Calculated properties

monoclinic ZrO2, defect pair of a Ga-for-Zr substitution and a Ge-for-Zr substitution, charge 0, spin 1/2, about C1 symmetry
functional: PBEsol on HSE06 geometries
remark: a lower, rearranged state exists
combined contribution of all gallium atoms to the net spin magnetisation: -0.01 electrons
combined contribution of all germanium atoms to the net spin magnetisation: -0.01 electrons
combined contribution of all oxygen atoms to the net spin magnetisation: 1.01 electrons
combined contribution of all zirconium atoms to the net spin magnetisation: 0.00 electrons

ordered Hf0.5Zr0.5O2 (Pc, monoclinic), defect pair of a Ga-for-Hf substitution and a Ta-for-Hf substitution, polar orthorhombic phase, Hf and Zr in alternate (001) planes, charge -1, spin 1/2, about C1 symmetry
functional: r²SCAN on HSE06 geometries
combined contribution of all gallium atoms to the net spin magnetisation: 0.00 electrons
combined contribution of all hafnium atoms to the net spin magnetisation: 0.02 electrons
combined contribution of all oxygen atoms to the net spin magnetisation: 0.23 electrons
combined contribution of all tantalum atoms to the net spin magnetisation: 0.65 electrons
combined contribution of all zirconium atoms to the net spin magnetisation: 0.11 electrons

α-quartz SiO2 (P3_221, trigonal), defect pair of a Ga-for-Si substitution and a Zr-for-Si substitution, charge 0, spin 1/2, about C1 symmetry
functional: DD-PBE0 on HSE06 geometries
remark: HSE06, which gave the structure, may spread the hole too far
combined contribution of all gallium atoms to the net spin magnetisation: -0.01 electrons
combined contribution of all oxygen atoms to the net spin magnetisation: 1.01 electrons
combined contribution of all silicon atoms to the net spin magnetisation: 0.00 electrons
combined contribution of all zirconium atoms to the net spin magnetisation: -0.01 electrons